Calculated properties

Formula	Case	Method	Remark	Vertical transition level relative to the valence band maximum of Si₀.₇₅Ge₀.₂₅, q = -1 → -2 [eV]	Relaxation energy after the vertical transition from charge -1 to -2 [eV]	Vertical transition level relative to the valence band maximum of Si₀.₇₅Ge₀.₂₅, q = -2 → -1 [eV]	Relaxation energy after the vertical transition from charge -2 to -1 [eV]	ΔQ (-1/-2) [amu^½ Å]
Si vacancy near the SiO₂/Si₀.₇₅Ge₀.₂₅(110) interface (Si₀.₇₅Ge₀.₂₅ strained to Si)	2.6 Å into the Si0.75Ge0.25 from interface 2, at a site bonded to 2 Ge + 2 Si	HSE06 hybrid DFT	one site in one model; this method missed its lab check	1.07	0.22	0.66	0.19	2.8